Calculated properties

| Formula | Space group | System | Theory | Remark | Result |
|---|---|---|---|---|---|
| Ga2NAs | P3m1 | -1% biaxial strain in the (0001) plane | PET-MAD-S 1.6 (machine-learned potential) | - | atomic volume 16.4 A^3/atom |
| MgScY | I4mm | - | PBEsol | doubtful: the average over energy may be far from the value at the Fermi level itself, and can even change the other way | density of states within about 0.2 eV of the Fermi energy 1.607 states/eV per atom |
| InTa8 | I4/mmm | - | r2SCAN | - | crystallographic density Dx 15.65 g/cm3; mean NN distance 2.837 Å; lattice constant a 9.861 Å; unit-cell parameter c 3.410 Å; In-site bond length averaged over the 8 nearest neighbours 2.935 Å |
| RhVMo2 | P4/mmm | - | optB88-vdW | - | computed energy band gap 0.00 eV |
| ScFe2VN | P4/mmm | - | PBEsol+DMFT | - | largest local d moment surviving at long times in the paramagnet 1.106 μB; instantaneous d-shell moment (maximum over sites) 2.051 μB; quasiparticle mass renormalization 2.452 |
| AuAg2Na3F6 | C2/m | - | PET-MAD-S 1.6 (machine-learned potential) | - | K0 39 GPa |
| ordered Al0.25In0.75S2 | Cm | - | optPBE-vdW | - | effective mass of electrons 0.24 m_0 |
| copper(III) fluoride | R-3c | - | PET-OMAD-S+D3(BJ) (machine-learned potential) | - | softest optical mode frequency at q = 0 (negative if unstable) 120.9 cm⁻¹ |
| ordered Mo0.5W1.5Ta | P-3m1 | - | SCAN+rVV10 | - | atomic volume 16.1 A^3/atom |
| NbTa2Si2 | P4/mbm | - | HSE06 | - | softest optical mode frequency at q = 0 (negative if unstable) 65.48 cm⁻¹ |
| GaScY | P4/nmm | - | PBEsol | without LO-TO splitting | top zone-centre optical mode 244 cm⁻¹ |
| Pt5Ge | C2/m | - | vdW-DF3-opt1 | - | density of states within about 0.2 eV of the Fermi energy 0.895 states/eV per atom |
| MoBiN3 | Cmcm | - | DD-r2SCANH | - | computed minimum vertical band gap 1.711 eV |
| TiZrHfN3 | P3m1 | - | HSEsol | - | density of states within about 0.2 eV of the Fermi energy 0.293 states/eV per atom |
| silver aluminum telluride | I-42d | +1.6% uniaxial strain along [110] | PBEsol | doubtful | ⟨ε∞⟩ 9.116; long-wavelength index of refraction (isotropic average) 3.019 |
| Hg5SSe3Te | R3m | - | LDA | - | atomic volume 28.6 A^3/atom |